Computed values

r2SCAN gives trigonal WRb2F6 [#164] a density of 5.20 g/cc, a decomposition energy ΔEd (compound minus competing phases) of 30 meV/atom and a cohesion energy of 4.54 eV per atom.
r2SCAN+rVV10 gives rhombohedral In2S [#166] a density of 5.89 g/cc, a decomposition energy ΔEd (compound minus competing phases) of 84 meV/atom, a cohesion energy of 3.18 eV per atom and a total density of states (TDOS) at EF of 0.29 per eV per atom. In the lab, In2S (phase not stated) shows a density of 5.87 g/cm³.
r2SCAN gives rhombohedral V4Sr4O11 [#166] a density of 4.88 g/cc, a decomposition energy ΔEd (compound minus competing phases) of 18 meV/atom and a cohesion energy of 5.96 eV per atom.
r2SCAN+rVV10 predicts that Ta2MoS6 [P63/m] has a density of 6.35 g/cc, a decomposition energy ΔEd (compound minus competing phases) of 16 meV/atom, a cohesion energy of 5.69 eV per atom and a total density of states (TDOS) at EF of 0.44 per eV per atom.